DFT results

LAK run on NiCu2 in Fm-3m (remark: doubtful: differences from other cells or methods may come from unequal k-meshes, smearings or other settings; without LO-TO splitting) finished: highest phonon wavenumber at q = 0 (without LO–TO splitting) = 270 cm⁻¹
PBE+U run on ordered AgGa0.5Al0.5O2 in P-3m1 finished: calculated minimum direct band gap = 2.356 eV
PBEsol run on ScGe2TaS6 in Fm-3m (remark: doubtful: it includes the strain energy of another functional's geometry) finished: formation energy from the elements = -0.38 eV per atom
PBEsol run on InAg3O2 in Cmce (remark: doubtful) finished: c lattice constant = 9.113 angstrom
PBE+D3(BJ) run on VSnS2Se2 in P-3m1, using the VPtS2Se2 cell parameters finished: magnetization M = 0.20 μB/atom
LDA run on FePd in Pm-3m, under 1.5 GPa (remark: not the ground state) finished: DOS within ~0.2 eV of EF = 1.542 states/eV per atom, Fermi velocity averaged over the Fermi surface = 2.605 10⁵ m/s, spin polarization near EF = -87.18 %, maximum atom-resolved spin moment = 2.960 μ_B; vs measured: FePd (P4/mmm) at ambient pressure: ordered moment 2.9 μB (for Fe, neutron diffraction)
PBEsol run on Sb2SeTe2, nanosheet, strained +2.4% along both in-plane axes (remark: doubtful) finished: EA = 4.51 eV
PET-OMat-S (machine-learned potential) run on In2AlN2As in P3m1 finished: formation energy from the elements = -0.10 eV per atom
PET-MAD-S 1.6+D3(BJ) (machine-learned potential) run on ordered MoSe1.5Te0.5 in P3m1, +1.6% biaxial (0001) strain at constant perpendicular cell length finished: strain energy per atom = 6.073 meV/atom, mean in-plane stress (negative in compression) = 2.765 GPa
PBE0@PBE run on KMgLaWO6 in F-43m finished: calculated band-gap energy = 5.35 eV
r2SCAN run on Si6GeC5 in P31m, +3% uniaxial strain along [11-20] finished: calculated minimum direct band gap = 1.865 eV
PBEsol run on ordered Cd0.5Zn0.5O in Cm, (001) plane strained biaxially by -2% finished: strain energy per atom = 2.793 meV/atom, mean in-plane stress (negative in compression) = -1.581 GPa